Simulation summary

## non-crystalline InGaZnO4, In atom (bonded to 5 O and 1 H; to 6 O without the defect; 2.23 Å from the defect) at an O vacancy holding one H (charge +1; as H on metal; the missing O was bonded to 1 In, 1 Ga and 1 Zn; nearest metals Ga at 2.0 Å, In at 2.3 Å, Zn at 2.5 Å, Ga at 2.8 Å and Ga at 3.2 Å)
HSE06 on r2SCAN geometries results
remark: such values missed their lab check, which had only other elements; a learned potential made the glass
quadrupole coupling C_Q of ¹¹⁵In: -243 MHz